Simulation summary

Ac2Mn2O3Se2 in I4/mmm by r2SCAN -> net magnetization 0.00 Bohr magnetons per atom
Ba3EuTa2O9 in P-3m1 by r2SCAN -> net magnetization 0.47 Bohr magnetons per atom
V6Zn7 in R-3m by r2SCAN -> net magnetization 0.00 Bohr magnetons per atom
RbPdU2S4 in Cmcm by r2SCAN -> net magnetization 0.62 Bohr magnetons per atom
Y2Sb in I4/mmm by r²SCAN+rVV10 -> net magnetization 0.34 Bohr magnetons per atom
MnPd9Cu2 in P4/mmm by r2SCAN -> net magnetization 0.50 Bohr magnetons per atom
CeRePO in P4/nmm by r2SCAN -> net magnetization 0.16 Bohr magnetons per atom
Ti2AgIn4 in I4/mmm by r2SCAN -> net magnetization 0.00 Bohr magnetons per atom
PuPt2In7 in I4/mmm by r2SCAN -> net magnetization 0.00 Bohr magnetons per atom
zirconium monochloride (ZrCl) in P-3m1 by r²SCAN+rVV10 -> net magnetization 0.07 Bohr magnetons per atom
Zr2VPt in P4/mmm by r2SCAN -> net magnetization 0.00 Bohr magnetons per atom
Co4AlGe3 in R3 by r2SCAN -> net magnetization 0.38 Bohr magnetons per atom